optB86b-vdW predicts that a neutral Al-site vacancy (site 2 of 6) in yttrium indium aluminum nitride YInAl6N8 in No. 6 (supercell size: 32 atoms) has a net spin magnetization integrated over the cell of 1.004 Bohr magnetons and a largest on-site spin moment of 0.421 Bohr magnetons. PET-OMat-S (machine-learned potential) gives the (010) intermetallic Ca3Pd2Au surface in No. 65 (14.8 Å slab) a surface energy of 0.6 J m⁻². HISS gives C3MoSi2 in No. 186 a DOS near EF (about ±0.4 eV) of 0.201 states/eV per atom. HISS gives the (001) intermetallic Ni2Cu surface in No. 141 (15.7 Å slab) a computed band-gap energy of 0.0 eV. DD-r²SCANH predicts that RbKNaSb in P-3m1 has a computed max. energy gap near EF of 1.392 eV and a computed E_LUMO − E_HOMO of 1.392 eV. r²SCAN+D3(BJ) gives the (100) surface plane of potassium calcium tin sulfide K2CaSn2S4 in No. 12 (6.5 Å slab) a computed min. direct gap of 2.033 eV. r2SCAN gives a neutral Mg-site vacancy (15-fold site) in intermetallic CaMg6Cu6 in No. 191 (supercell size: 39 atoms) a DOS near EF (about ±0.4 eV) of 0.427 states/eV per atom. PET-MAD-S 1.6+D3(BJ) (machine-learned potential) gives NaLiZnTe2 in P3m1 a K0 of 30 GPa. PBEsol+DMFT predicts that the (001) surface plane of scandium iron aluminum germanide Sc2FeAl4Ge2 in No. 139 (9.4 Å slab) has a maximum long-time d-shell magnetic moment in the paramagnetic phase of 0.064 Bohr magnetons and a maximum instantaneous local moment of a d shell of 1.600 Bohr magnetons. HSE06 gives a neutral La-site vacancy in strontium lanthanum cobalt hydride SrLaCoH6 in No. 216 (supercell size: 36 atoms, reference: pure elements) (remark: doubtful: it includes the strain energy of another functional's geometry) a defect formation enthalpy ΔHf of 2.9 eV. HSEsol gives ZrMnZn4 in F-43m a magnetic moment per atom of 0.2 μB per atom. HSE06 gives the (100) surface of Mg2ZnSSe2 in Cmc21 (6.2 Å film) a surface energy of 0.5 J m⁻². HSE06 predicts that Cd3SSeTe2Zn in No. 6 has a ΔEf of -0.6 eV per atom. r2SCAN gives a (100) slab of ytterbium gold silicide YbAu2Si2 (t ≈ 11 Å, outermost Au atoms replaced with Ni) a work function φ of 4.1 eV. PBEsol gives intermetallic Li2BaSrBi2 in No. 164 a ΔEf of -0.9 eV per atom. r2SCAN predicts that the (100) surface plane of sodium silver indium telluride NaAgIn2Te4 in No. 121 (9.6 Å slab) has an electron affinity χ of 4.1 eV. r2SCAN gives a neutral Sn vacancy in Zr6CoSn2 in P-62m (27-atom cell) an average nearest-neighbor outward relaxation at the defect site of -0.122 Å and a largest displacement magnitude among host-lattice atoms of 0.228 Å. HLE17 predicts that the scandium zirconium oxide Sc2Zr2O7 in No. 12 (remark: doubtful) has a hole effective mass (harmonic mean over directions) of 4.246 m₀. LDA predicts that the (001) surface plane of hafnium vanadium germanide HfVGe in No. 129 (7.2 Å slab) has a DOS near EF (about ±0.2 eV) of 1.407 states/eV per atom. PBEsol predicts that Pt5Al in Cmmm has a K0 of 263 GPa. LDA gives a neutral Ge-site vacancy (site 3 of 8) in tin germanide Sn3Ge4 in No. 8 (in the germanium-rich limit, using a cell of 42 atoms) (remark: doubtful: it includes the strain energy of another functional's geometry) a defect formation enthalpy ΔHf of 2.2 eV. HSE06 predicts that the (110) surface plane of scandium copper tin sulfide ScCuSnS3 in No. 36 (3.6 Å slab) has a computed min. direct gap of 2.630 eV. r2SCAN gives the (10-10) surface plane of yttrium aluminum silicide YAlSi in No. 189 (12.1 Å slab) a work function φ of 3.0 eV. HSE12 gives the (010) surface plane of strontium uranium copper sulfide Sr2UCu2S5 in No. 12 (7.8 Å slab) a magnetic moment per atom of 0.2 μB per atom.